{"formula": "a Si vacancy near the interface of SiO2 on 4H-SiC(11-20)", "case": "5.3 Å into the 4H-SiC from interface 1, at a site bonded to 4 C", "xc": "HSE06", "remark": "one site in one model; a metastable level; the defect moves or rebonds away from this site; this method missed its lab check", "E_t − E_v (+1/0), 4H-SiC [eV]": 2.04, "thermodynamic charge-transition level ε(+1/0) below the conduction-band minimum of 4H-SiC [eV]": 1.09, "+1/0 CTL referenced to the VBM of amorphous SiO2 [eV]": 4.43, "depth of the (+1/0) defect level below the conduction band edge of amorphous SiO2 [eV]": 3.04, "E_t − E_v (0/-1), 4H-SiC [eV]": 1.97, "thermodynamic charge-transition level ε(0/-1) below the conduction-band minimum of 4H-SiC [eV]": 1.16}